First-principles data

PBEsol gives IrPtCu2Al4 (space group P3m1) an incompressibility of 161 GPa.
MACE-MPA-0 (machine-learned potential) predicts that AlCa₂GaO₁₀Ta₂ (space group C2, no. 5) (remark: doubtful: the cell is unstable against strain in DFT) has an incompressibility of 100 GPa.
PBEsol gives BaCuGe3 (space group I4mm) an incompressibility of 70 GPa.
PBEsol predicts that Au₂K₆S₃Se (space group R3, no. 146) has an incompressibility of 21 GPa.
PET-OMat-S (machine-learned potential) predicts that Pt2Cu2Al (space group I4/mmm) has an incompressibility of 172 GPa.
PBEsol predicts that ZrNbGa4 (space group F-43m) has an incompressibility of 137 GPa.
SevenNet-0 (machine-learned potential) predicts that Al₈Ni₃Pt (space group Pm-3m, no. 221) has an incompressibility of 115 GPa.
PBEsol gives Al₉CaY₂ (space group R-3m, no. 166) an incompressibility of 74 GPa.
PET-MAD-S 1.6 (machine-learned potential) predicts that Au₂MgSc (space group P6₃/mmc, no. 194) has an incompressibility of 92 GPa.
PET-OMAD-S+D3(BJ) (machine-learned potential) predicts that LiRhSnTi (space group F-43m, no. 216) has an incompressibility of 146 GPa.
LDA gives H₆IrK₂Na (space group Fm-3m, no. 225) an incompressibility of 37 GPa.
PBEsol predicts that Ag₂GeMgS₄ (space group I-4, no. 82) has an incompressibility of 65 GPa.